Computed values

crystal; case; method; remark; result
(2×1)-reconstructed Si(100) surface with each dimer atom capped by one H; "C atom (in C13H17HfO; bonded to 3 H and O) of the adsorbed product of the step Si-H* + Hf(MeCp)2Me(OMe) → Si-Hf(MeCp)2(OMe)* + CH4, coverage 0.85 per nm²"; HSE06 ΔSCF on r2SCAN+rVV10 geometries; "not checked against measurements; the product may have lower forms"; core-level C 1s binding-energy shift (relative to C bonded to 3 H and O in gaseous Hf(MeCp)2Me(OMe)) -0.35 eV
Ru(0001) with one hcp-bound O atom per four top-layer Ru atoms (2×2 periodicity); "C atom (in C11H13Hf; bonded to 3 H and Hf) of reacted HfCp2Me2 (split into C11H13Hf (on O) and CH3 (on Ru)), coverage 0.99 per nm²"; r2SCAN ΔSCF on r2SCAN+rVV10 geometries; "not checked against measurements; other products may be lower"; "core-level C 1s binding-energy shift (relative to C bonded to 3 H and Hf in gaseous HfCp2Me2, after adding the adsorbate-free surface's work function) -0.57 eV; initial-state part of the C 1s shift (relative to C bonded to 3 H and Hf in gaseous HfCp2Me2, after adding the adsorbate-free surface's work function) 1.36 eV; final-state (screening) part of the C 1s shift (relative to C bonded to 3 H and Hf in gaseous HfCp2Me2, after adding the adsorbate-free surface's work function) -1.93 eV"